Calculated properties

| compound | system | functional | remark | result |
|---|---|---|---|---|
| α-cristobalite SiO₂(101) with 4.9 Q3 silanols (single Si-OH) per nm² | reaction O-SiMe2(NMe2)* + O3 → O-SiMe2(NMeCH2-OOOH)* (oxidant's insertion; following O-H* + SiMe2(NMe2)2 → O-SiMe2(NMe2)* + HNMe2; the grafted Si is bonded to one O of the surface), 1.63 nm² cell | transition-state theory on RPBE//r²SCAN+rVV10 | not checked against measurements; a lower path may exist; one determinant describes ozone poorly | log₁₀ of the rate of crossing the barrier from the gas, per free site, in s⁻¹, at p = 1 Torr and T = 100 °C 2.8; log₁₀ of the rate of crossing the barrier from the gas, per free site, in s⁻¹, at p = 1 Torr and T = 200 °C 2.6; log₁₀ of the rate of crossing the barrier from the gas, per free site, in s⁻¹, at p = 1 Torr and T = 300 °C 2.4; log₁₀ of the rate of crossing the barrier from the gas, per free site, in s⁻¹, at p = 1 Torr and T = 400 °C 2.4 |
| H-terminated Si(110) (one H per surface Si atom) | etch step (*Si)(*SiH)2SiH + HF(g) → (*Si)(*SiH)SiHF + *SiH2 (HF breaking the Si-Si chain bond), 1.25 nm² cell | transition-state theory on r²SCAN+rVV10 | this method missed its lab check on barriers | base-10 logarithm of the reaction rate in s⁻¹ per unoccupied site, starting from the gaseous reactant at 1 Torr and 25 °C -24.6; base-10 logarithm of the reaction rate in s⁻¹ per unoccupied site, starting from the gaseous reactant at 1 Torr and 250 °C -12.6; base-10 logarithm of the reaction rate in s⁻¹ per unoccupied site, starting from the gaseous reactant at 1 Torr and 600 °C -6.1; base-10 logarithm of the first-order rate constant in s⁻¹ for reaction of the adsorbed reactant at 25 °C -18.2 |
| dimerized Si₀.₅Ge₀.₅(100)-(2×1) with all dimer atoms singly capped by hydrogen | etch step (*Si)2(*SiH)Ge(OH) + H2O(g) → (*Si)(*SiH)Ge(OH)2 + *SiH (H2O breaking the Ge-Si back bond), at the Ge that starts bonded to O at 1.81, Si at 2.40, Si at 2.42 and Si at 2.46 Å, whose 2.42 Å bond breaks, 1.22 nm² cell | transition-state theory on HSE06-D3(BJ)//r²SCAN+rVV10 | r2SCAN+rVV10 missed its lab check on barriers; one random arrangement of the alloy | base-10 logarithm of the reaction rate in s⁻¹ per unoccupied site, starting from the gaseous reactant at 1 Torr and 25 °C -20.8; base-10 logarithm of the reaction rate in s⁻¹ per unoccupied site, starting from the gaseous reactant at 1 Torr and 250 °C -11.1; base-10 logarithm of the reaction rate in s⁻¹ per unoccupied site, starting from the gaseous reactant at 1 Torr and 600 °C -5.9; base-10 logarithm of the first-order rate constant in s⁻¹ for reaction of the adsorbed reactant at 25 °C -17.9; base-10 logarithm of the first-order rate constant in s⁻¹ for reaction of the adsorbed reactant at 250 °C -5.5; base-10 logarithm of the first-order rate constant in s⁻¹ for reaction of the adsorbed reactant at 600 °C 1.1 |
| β-Si₃N₄ (0001) slab with 6.0 surface NH₂ and 6.0 surface NH per square nanometer | etch step (*N)2(*NH)Si(NH2) + FNO(g) → (*N)2(*NH)SiF + NH2(NO)(g) (FNO replacing NH2), 1.50 nm² cell | transition-state theory on rev-vdW-DF2//r²SCAN+rVV10 | r2SCAN+rVV10 missed its lab check on barriers; a lower path may exist | log10 of the rate per vacant site in s⁻¹ for barrier crossing from the gas phase, 1 Torr and 25 °C -7.8; log10 of the rate per vacant site in s⁻¹ for barrier crossing from the gas phase, 1 Torr and 250 °C -4.3; log10 of the rate per vacant site in s⁻¹ for barrier crossing from the gas phase, 1 Torr and 600 °C -2.3; log10 of the first-order rate constant in s⁻¹ for reaction of the adsorbed reactant at 25 °C -2.8; log10 of the first-order rate constant in s⁻¹ for reaction of the adsorbed reactant at 250 °C 3.2; log10 of the first-order rate constant in s⁻¹ for reaction of the adsorbed reactant at 600 °C 6.4 |
| biaxially strained (+1.5%) clean Ge(001)-(2×1) | reaction AsH3(g) → AsH2* + H* (dissociative adsorption) at the two atoms of one dimer (bare Ge and bare Ge), 2.64 nm² cell | transition-state theory on r²SCAN+rVV10 | this method missed its lab check on barriers | log₁₀ of the rate of crossing the barrier from the gas, per free site, in s⁻¹, at p = 1 Torr and T = 300 °C 3.3; log₁₀ of the rate of crossing the barrier from the gas, per free site, in s⁻¹, at p = 1 Torr and T = 400 °C 3.2; log₁₀ of the rate of crossing the barrier from the gas, per free site, in s⁻¹, at p = 1 Torr and T = 500 °C 3.1; log₁₀ of the first-order rate constant for reaction from the adsorbed state, in s⁻¹, at 300 °C 7.2; log₁₀ of the first-order rate constant for reaction from the adsorbed state, in s⁻¹, at 400 °C 8.0; log₁₀ of the first-order rate constant for reaction from the adsorbed state, in s⁻¹, at 500 °C 8.6 |